Calculated properties

r2SCAN gives RbPdNp$_{2}$S$_{4}$ (Cmcm) a Fermi-level DOS including spin-orbit effects of 0.22 per eV per atom.
r2SCAN+rVV10 gives V2Te3Se (Pm) a Fermi-level DOS including spin-orbit effects of 0.44 per eV per atom.
r2SCAN+rVV10 predicts that Ba$_{4}$SbSe$_{2}$ (I4$_{1}$/amd) has a Fermi-level DOS including spin-orbit effects of 0.37 per eV per atom.
r2SCAN gives W$_{5}$Mn (Cmmm) a Fermi-level DOS including spin-orbit effects of 0.56 per eV per atom and a cohesive energy per atom with spin-orbit coupling (SOC) of 6.76 eV per atom.
r2SCAN predicts that HfCuP$_{2}$ (P4/nmm) has a Fermi-level DOS including spin-orbit effects of 0.31 per eV per atom and a cohesive energy per atom with spin-orbit coupling (SOC) of 4.93 eV per atom.
r2SCAN predicts that Ca6PtAg (Amm2) has a Fermi-level DOS including spin-orbit effects of 0.70 per eV per atom.
r2SCAN+rVV10 gives Bi-IV (Cmce) a Fermi-level DOS including spin-orbit effects of 0.51 per eV per atom.
r2SCAN predicts that Mn$_{2}$Pd$_{3}$Au$_{4}$ (C2/m) has a Fermi-level DOS including spin-orbit effects of 0.31 per eV per atom.
r2SCAN+rVV10 predicts that Bi$_{3}$As (Pmm2) has a Fermi-level DOS including spin-orbit effects of 0.07 per eV per atom.
r2SCAN+rVV10 predicts that CaAg$_{2}$SiTe$_{4}$ (I222) has a Fermi-level DOS including spin-orbit effects of 0.03 per eV per atom.
r2SCAN predicts that TaW$_{2}$B$_{4}$ (Immm) has a Fermi-level DOS including spin-orbit effects of 0.30 per eV per atom and a cohesive energy per atom with spin-orbit coupling (SOC) of 7.27 eV per atom.
r2SCAN gives ordered BaAu$_{2}$Sn$_{1.5}$Ge$_{0.5}$ (P-4m2) a Fermi-level DOS including spin-orbit effects of 0.42 per eV per atom.
r2SCAN predicts that MgAg$_{4}$Au$_{4}$ (I4/mmm) has a Fermi-level DOS including spin-orbit effects of 0.29 per eV per atom.
r2SCAN+rVV10 gives Ac$_{3}$N$_{3}$Br (R-3) a Fermi-level DOS including spin-orbit effects of 0.32 per eV per atom.
r2SCAN+rVV10 predicts that FeTiTe2 (Pmna) has a Fermi-level DOS including spin-orbit effects of 0.32 per eV per atom.
r2SCAN predicts that CuAu$_{5}$Al (Cmcm) has a Fermi-level DOS including spin-orbit effects of 0.26 per eV per atom.
r2SCAN predicts that Sr2Cu3ZnSb4 (P-4m2) has a Fermi-level DOS including spin-orbit effects of 0.15 per eV per atom.
r2SCAN predicts that Cr$_{4}$PuS$_{8}$ (R-3m) has a Fermi-level DOS including spin-orbit effects of 0.28 per eV per atom.
r2SCAN gives WIr$_{8}$ (I4/mmm) a Fermi-level DOS including spin-orbit effects of 0.69 per eV per atom and a cohesive energy per atom with spin-orbit coupling (SOC) of 6.69 eV per atom.
r2SCAN gives CaRu$_{2}$Sb$_{2}$ (I4/mmm) a Fermi-level DOS including spin-orbit effects of 0.32 per eV per atom.
r2SCAN predicts that VRhIrGa (I-4m2) has a Fermi-level DOS including spin-orbit effects of 0.55 per eV per atom.
r2SCAN+rVV10 predicts that Ba$_{3}$Zn$_{2}$Sb$_{2}$As$_{2}$ (C2/m) has a Fermi-level DOS including spin-orbit effects of 0.08 per eV per atom.
r2SCAN predicts that MnAu$_{2}$Zn$_{5}$ (I4/mmm) has a Fermi-level DOS including spin-orbit effects of 0.29 per eV per atom.
r2SCAN predicts that W2Cr3Mn (R-3m) has a Fermi-level DOS including spin-orbit effects of 0.85 per eV per atom and a cohesive energy per atom with spin-orbit coupling (SOC) of 4.58 eV per atom.